Simulation summary

| crystal | symmetry | theory | result |
|---|---|---|---|
| Pb4CdTe5 | I4/mmm | TM | onset of the high-absorption region (α ≥ 10/μm) 1.308 eV; spectral reflectance at 589 nm 63.83 %; refractive index at 589 nm 5.191; 589 nm extinction coefficient 4.369; refractive index at 193 nm 1.319; 193 nm extinction coefficient 1.968 |
| Ge₂Ir₂Ru₅Si₂ | P3m1, No. 156 | mBEEF | average DOS within approximately ±0.4 eV of the Fermi level 0.718 states/eV per atom; spin polarisation in the vicinity of the Fermi level -12.58 %; maximum local spin moment 1.030 Bohr magnetons |